First-principles data

CoSnTe in #14; PBEsol; reflectance at 589 nm 53.90 %; refractive index at 589 nm 4.764; extinction coefficient at 589 nm 2.848; refractive index at 193 nm 1.065; extinction coefficient at 193 nm 2.379
ZrAu5Ag2 in #139, on the lattice of ZrPd5Ag2; r2SCAN; reflectance at 589 nm 53.70 %; refractive index at 589 nm 3.216; extinction coefficient at 589 nm 3.163; refractive index at 193 nm 1.280; extinction coefficient at 193 nm 1.774
MgPd5Sn in #123; TASK; reflectance at 589 nm 57.13 %; refractive index at 589 nm 2.839; extinction coefficient at 589 nm 3.429; refractive index at 193 nm 1.112; extinction coefficient at 193 nm 1.604
B3 MgSe, +3% biaxial strain in the (001) plane; HSE06+BSE; reflectance at 589 nm 17.88 %; refractive index at 589 nm 2.465 [experiment: unstrained MgSe (phase not stated): refractive index 2.42 (at 589 nm)]
Mn2Au5 in #12, spins alternating (010) planes; PBEsol; reflectance at 589 nm 62.34 %; refractive index at 589 nm 3.085; extinction coefficient at 589 nm 4.010; refractive index at 193 nm 1.162; extinction coefficient at 193 nm 1.620
SrRhHgGa2 in #123, on the lattice of SrCoHgGa2; r2SCAN; reflectance at 589 nm 43.28 %; refractive index at 589 nm 3.370; extinction coefficient at 589 nm 2.161; refractive index at 193 nm 1.256; extinction coefficient at 193 nm 1.818
MnIn12 in Im-3, at 1 GPa; PBEsol; reflectance at 589 nm 83.31 %; refractive index at 589 nm 1.893; extinction coefficient at 589 nm 6.082; refractive index at 193 nm 0.202; extinction coefficient at 193 nm 1.900
Ga3Al3N5P in #25, -1.5% uniaxial strain along [010]; r2SCAN; reflectance at 589 nm 17.20 %; refractive index at 589 nm 2.413; extinction coefficient at 589 nm 0.091; refractive index at 193 nm 2.713; extinction coefficient at 193 nm 1.758
NiAu2 in #65, Cmmm order; PBEsol (remark: doubtful: it relaxed to a cell whose proportions differ from the given one's by over 8%); reflectance at 589 nm 60.54 %; refractive index at 589 nm 2.733; extinction coefficient at 589 nm 3.710; refractive index at 193 nm 1.507; extinction coefficient at 193 nm 1.598
CoPdAs in #216; r2SCAN+rVV10; reflectance at 589 nm 43.08 %; refractive index at 589 nm 2.487; extinction coefficient at 589 nm 2.306; refractive index at 193 nm 1.736; extinction coefficient at 193 nm 1.298
Fe3Ge in #223; r2SCAN; reflectance at 589 nm 61.96 %; refractive index at 589 nm 3.493; extinction coefficient at 589 nm 4.068; refractive index at 193 nm 1.919; extinction coefficient at 193 nm 1.957
TaTi2Si3C6 in #156; MGGAC; reflectance at 589 nm 32.19 %; refractive index at 589 nm 3.524; extinction coefficient at 589 nm 0.568; refractive index at 193 nm 1.875; extinction coefficient at 193 nm 1.916
SnGeIn4Se8 in #160; PBEsol; reflectance at 589 nm 31.72 %; refractive index at 589 nm 3.224; extinction coefficient at 589 nm 1.022; refractive index at 193 nm 1.148; extinction coefficient at 193 nm 2.156
CrRhNi2 in #22, -1.2% biaxial strain in the (001) plane; PBEsol (remark: doubtful: it relaxed to a cell whose proportions differ from the given one's by over 8%); reflectance at 589 nm 75.30 %; refractive index at 589 nm 3.650; extinction coefficient at 589 nm 6.122; refractive index at 193 nm 0.890; extinction coefficient at 193 nm 2.067
TiMoNiRu5 in Pmm2, on the lattice of TiMoNiAl5; r2SCAN; reflectance at 589 nm 69.21 %; refractive index at 589 nm 3.883; extinction coefficient at 589 nm 5.157; refractive index at 193 nm 0.755; extinction coefficient at 193 nm 2.543
AlHf2NbO8 in #119, -0.8% biaxial strain in the (001) plane; HSE06+BSE; reflectance at 589 nm 13.74 %; refractive index at 589 nm 2.178
ZnSiO3 in #62; HSE06+BSE; reflectance at 589 nm 9.867 %; refractive index at 589 nm 1.916 [experiment: ZnSiO3 (amorphous): refractive index 1.65 (at 589 nm)]
In2AlN2As in P3m1; r2SCAN (remark: doubtful); reflectance at 589 nm 41.51 %; refractive index at 589 nm 2.226; refractive index at 193 nm 1.329
hexagonal SrNiO3; r2SCAN (remark: doubtful: two programs disagree under PBEsol); reflectance at 589 nm 35.06 %; extinction coefficient at 589 nm 0.270; refractive index at 193 nm 1.540
NbAg3 in #129, -1.5% uniaxial strain along [001]; PBEsol; reflectance at 589 nm 67.58 %; refractive index at 589 nm 2.129; extinction coefficient at 589 nm 4.059; refractive index at 193 nm 0.967; extinction coefficient at 193 nm 1.794
Hf2Ag5 in #139; AM05; reflectance at 589 nm 61.40 %; refractive index at 589 nm 2.545; extinction coefficient at 589 nm 3.715; refractive index at 193 nm 1.177; extinction coefficient at 193 nm 1.557
AuF3 in #12; HSE06+D3(BJ); reflectance at 589 nm 7.372 %; refractive index at 589 nm 1.745; extinction coefficient at 589 nm 0.000; refractive index at 193 nm 2.242; extinction coefficient at 193 nm 0.083
Ta2C in #62; PBEsol; reflectance at 589 nm 48.46 %; refractive index at 589 nm 3.505; extinction coefficient at 589 nm 2.628; refractive index at 193 nm 2.130; extinction coefficient at 193 nm 2.085
HfNbLiCuSn4 in #25; PBEsol; reflectance at 589 nm 55.95 %; refractive index at 589 nm 3.574; extinction coefficient at 589 nm 3.396; refractive index at 193 nm 1.012; extinction coefficient at 193 nm 2.637
Cu4Ga3Sn3 in P3m1; PBEsol; reflectance at 589 nm 78.93 %; refractive index at 589 nm 2.359; extinction coefficient at 589 nm 5.788; refractive index at 193 nm 0.685; extinction coefficient at 193 nm 2.064
Hf2SSeTe2 in Pmm2; PBEsol; reflectance at 589 nm 39.75 %; refractive index at 193 nm 1.964
RuPtAl2 in #123; LAK; reflectance at 589 nm 46.23 %; refractive index at 589 nm 3.234; extinction coefficient at 589 nm 2.477; refractive index at 193 nm 2.263; extinction coefficient at 193 nm 1.499
Hf2Ru in #139, on the lattice of Nb2Ru; PBEsol; reflectance at 589 nm 45.88 %; refractive index at 589 nm 3.584; extinction coefficient at 589 nm 2.340; refractive index at 193 nm 1.530; extinction coefficient at 193 nm 2.194
Ba2RuCoO6 in Fm-3m; PBEsol (remark: doubtful); reflectance at 589 nm 30.75 %; extinction coefficient at 589 nm 1.394
Cu3BiSe4 in I-42m; MVS; reflectance at 589 nm 16.78 %; refractive index at 589 nm 2.174; extinction coefficient at 589 nm 0.613; refractive index at 193 nm 2.600; extinction coefficient at 193 nm 1.724
Hf3Ta2WN6 in #156, -1.5% uniaxial strain along [11-20]; r2SCAN; reflectance at 589 nm 38.03 %; refractive index at 589 nm 3.060; extinction coefficient at 589 nm 1.808; refractive index at 193 nm 2.550; extinction coefficient at 193 nm 1.551
Sr2HgGe in #221; TASK (remark: doubtful); reflectance at 589 nm 52.72 %; refractive index at 589 nm 2.251; extinction coefficient at 589 nm 2.911; extinction coefficient at 193 nm 1.599